DFT results

r²SCAN+U+rVV10 gives trigonal CsNiWCl6 (P312, no. 149) a volume of 29.9 A^3/atom.
r2SCAN meta-GGA gives tetragonal RbAu4Ge4 (I4/m, no. 87) a volume of 23.1 A^3/atom.
r²SCAN+rVV10 predicts that cubic Sr3AsCl3 (Pm-3m, no. 221) has a volume of 31.7 A^3/atom.
r²SCAN+rVV10 predicts that monoclinic KAg2P3 (C2/c, no. 15) has a volume of 21.1 A^3/atom.